Calculated properties

Experimentally, bulk GeSe2 (amorphous) has an optical gap of 2.24 eV (298 K, approximate). Calculations on a (010) slab of GeSe<sub>2</sub> [Fdd2, No. 43] (10.1 Å film) with DFT (PBE) yield a computed band gap E<sub>g</sub> of 1.05 eV.